[r2SCAN+D3] NbRh3 (space group Pm-3m): formation energy = -0.6 eV per atom
[HSE06+D3] rutile MgF2: elastic constant C33 = 212 GPa, elastic constant C44 = 57.3 GPa, elastic constant C66 = 104 GPa; vs experiment: C33 = 204.7 GPa (sellaite, single crystal), C44 = 56.5 GPa (single crystal), C66 = 97.8 GPa (single crystal, 298 K, ultrasonic pulse)